Calculations on the (10$\bar{1}$0) surface plane of Ta$_{2}$RuN$_{3}$ in No. 189 (d$_{slab}$ = 17.7 Å) with WC yield a DOS near E$_{F}$ (about ±0.2 eV) of 0.580 states/eV per atom.
Calculations on a 2D slab of V$_{2}$S in No. 129 (2 layers thick) with vdW-DF2 yield a DOS near E$_{F}$ (about ±0.2 eV) of 0.748 states/eV per atom.
With r2SCAN meta-GGA, we obtain for a (001) slab of MgZrSb (slab thickness of about 7 Å, indexed in the ordered cell, Mg atoms nearest the surface replaced with Zn) a DOS near E$_{F}$ (about ±0.2 eV) of 0.463 states/eV per atom.
With DFT (PBEsol), we obtain for the (100) surface plane of SrCuNiP$_{2}$ in No. 119 (d$_{slab}$ = 8.0 Å) a DOS near E$_{F}$ (about ±0.2 eV) of 0.498 states/eV per atom.
Calculations on the (110) surface plane of AgCuIn$_{2}$Bi$_{2}$ in No. 22 (d$_{slab}$ = 4.8 Å) with r2SCAN+SOC yield a DOS near E$_{F}$ (about ±0.2 eV) of 0.220 states/eV per atom.
With HISS, we obtain for the (100) surface plane of YNiZn$_{3}$ in No. 11 (d$_{slab}$ = 12.1 Å) a DOS near E$_{F}$ (about ±0.2 eV) of 0.447 states/eV per atom.
With DFT (PBEsol), we obtain for the (110) surface of MgSc5Ni4 in P4/mmm (6.7 Å film) (remark: doubtful) a DOS near E$_{F}$ (about ±0.2 eV) of 0.737 states/eV per atom.
Calculations on the (100) surface plane of MoIr$_{8}$ in No. 139 (d$_{slab}$ = 8.1 Å) with r2SCAN meta-GGA yield a DOS near E$_{F}$ (about ±0.2 eV) of 0.949 states/eV per atom.
With r2SCAN meta-GGA, we obtain for the (11-20) surface of Mg4Pt2GaSi in P-6m2 (10.8 Å film) a DOS near E$_{F}$ (about ±0.2 eV) of 0.258 states/eV per atom.
Calculations on the (111) surface plane of Ni$_{6}$In$_{2}$C in No. 225 (d$_{slab}$ = 4.3 Å) with DFT-LDA yield a DOS near E$_{F}$ (about ±0.2 eV) of 0.507 states/eV per atom.
With HSE06 hybrid DFT, we obtain for the (100) surface plane of Ti$_{6}$C$_{2}$N in No. 136 (d$_{slab}$ = 5.0 Å) a DOS near E$_{F}$ (about ±0.2 eV) of 0.544 states/eV per atom.
Calculations on the (110) surface plane of MgY$_{2}$Se$_{3}$ in No. 139 (d$_{slab}$ = 11.2 Å) with HSE06 hybrid DFT yield a DOS near E$_{F}$ (about ±0.2 eV) of 0.320 states/eV per atom.
With HISS, we obtain for the (110) surface plane of Hf$_{2}$Zr$_{2}$VN$_{5}$ in No. 12 (d$_{slab}$ = 11.9 Å) a DOS near E$_{F}$ (about ±0.2 eV) of 0.199 states/eV per atom, an electron spin polarization in an energy window around E$_{F}$ of 34.63 % and a maximum local spin moment of 2.227 Bohr magnetons.
With r2SCAN+rVV10, we obtain for the (100) surface plane of Y$_{4}$ZnGa$_{3}$ in No. 44 (d$_{slab}$ = 7.9 Å) a DOS near E$_{F}$ (about ±0.2 eV) of 0.701 states/eV per atom.
With DFT-LDA, we obtain for a (110) slab of ZrTiCoPd (ca. 8 Å thick, in the ordered crystal's own setting) a DOS near E$_{F}$ (about ±0.2 eV) of 0.911 states/eV per atom.
With N12, we obtain for the (10$\bar{1}$0) surface plane of Sc$_{4}$IrCu$_{2}$Zn in No. 166 (d$_{slab}$ = 6.6 Å) a DOS near E$_{F}$ (about ±0.2 eV) of 0.841 states/eV per atom.
With r2SCAN meta-GGA, we obtain for the (010) surface plane of YHfNi$_{2}$Al$_{4}$ in No. 38 (d$_{slab}$ = 6.1 Å) a DOS near E$_{F}$ (about ±0.2 eV) of 0.724 states/eV per atom.
With DFT (PBEsol), we obtain for the (100) surface plane of HfPd$_{4}$Au$_{4}$ in No. 139 (d$_{slab}$ = 8.6 Å) a DOS near E$_{F}$ (about ±0.2 eV) of 0.363 states/eV per atom.
With DFT-LDA, we obtain for the (110) surface of Y5RhAu4 in P4/mmm (5.0 Å film) a DOS near E$_{F}$ (about ±0.2 eV) of 0.913 states/eV per atom.
With r2SCAN meta-GGA, we obtain for the (110) surface plane of Zr$_{2}$TiCu in No. 123 (d$_{slab}$ = 6.5 Å) a DOS near E$_{F}$ (about ±0.2 eV) of 1.383 states/eV per atom.
Calculations on the (110) surface plane of V$_{2}$RhPt$_{3}$ in No. 25 (d$_{slab}$ = 4.4 Å) with DFT (PBEsol) yield a DOS near E$_{F}$ (about ±0.2 eV) of 0.936 states/eV per atom.
Calculations on the (110) surface plane of Pt$_{3}$AuZn$_{4}$ in No. 123 (d$_{slab}$ = 10.1 Å) with r2SCAN meta-GGA (remark: doubtful) yield a DOS near E$_{F}$ (about ±0.2 eV) of 0.366 states/eV per atom.
With r2SCAN meta-GGA, we obtain for the (11-20) surface of Rh2CoAl in P3m1 (8.0 Å film) a DOS near E$_{F}$ (about ±0.2 eV) of 0.851 states/eV per atom, an electron spin polarization in an energy window around E$_{F}$ of -2.76 % and a maximum local spin moment of 1.984 Bohr magnetons.
Calculations on LaCr$_{2}$P$_{2}$ in No. 139 with r2SCAN meta-GGA yield a DOS near E$_{F}$ (about ±0.2 eV) of 0.704 states/eV per atom, an electron spin polarization in an energy window around E$_{F}$ of -26.28 % and a maximum local spin moment of 2.254 Bohr magnetons.
With DFT (PBEsol), we obtain for the (110) surface plane of Nb$_{2}$Ru$_{3}$In in No. 123 (d$_{slab}$ = 4.5 Å) a DOS near E$_{F}$ (about ±0.2 eV) of 0.861 states/eV per atom.
With DFT (PBEsol), we obtain for Nb3N2 in R-3c a DOS near E$_{F}$ (about ±0.2 eV) of 0.510 states/eV per atom, a G$_{VRH}$ of 137.9 GPa, a VRH-averaged elastic modulus E of 357.7 GPa, a single-crystal elastic constant C11 of 476.8 GPa, a single-crystal elastic constant C12 of 182.4 GPa and a single-crystal elastic constant C13 of 220.5 GPa.
Calculations on the (100) surface of VCuAl in P4/nmm (7.6 Å film) with SCAN+rVV10 yield a DOS near E$_{F}$ (about ±0.2 eV) of 0.587 states/eV per atom.
With DFT (PBEsol), we obtain for the (10$\bar{1}$0) surface plane of TaNiSi in No. 189 (d$_{slab}$ = 10.6 Å) a DOS near E$_{F}$ (about ±0.2 eV) of 0.804 states/eV per atom.
With HSE06 hybrid DFT, we obtain for a (11$\bar{2}$0) slab of CoNiCu$_{3}$ (approx. thickness 7 Å, Pt instead of the outermost Co) a DOS near E$_{F}$ (about ±0.2 eV) of 0.269 states/eV per atom, an electron spin polarization in an energy window around E$_{F}$ of -4.64 % and a maximum local spin moment of 2.208 Bohr magnetons.
Calculations on the (100) surface plane of AgPSe in No. 62 (d$_{slab}$ = 18.4 Å) with r2SCAN meta-GGA yield a DOS near E$_{F}$ (about ±0.2 eV) of 0.134 states/eV per atom.
With r2SCAN+rVV10, we obtain for the (110) surface plane of TiV$_{2}$Cr in No. 123 (d$_{slab}$ = 6.2 Å) a DOS near E$_{F}$ (about ±0.2 eV) of 1.153 states/eV per atom.
With r2SCAN meta-GGA, we obtain for the (11$\bar{2}$0) surface plane of VCo$_{2}$Si$_{3}$ in No. 160 (d$_{slab}$ = 7.5 Å) a DOS near E$_{F}$ (about ±0.2 eV) of 0.595 states/eV per atom.